Calculations on Rb3K2AgBiSb (R3m) with WC (remark: doubtful: it includes the strain energy of another functional's geometry) yield a mixing energy relative to Rb3K2AgSb2 and Rb3K2AgBi2 in the R-3m structure of 0.691 meV per atom.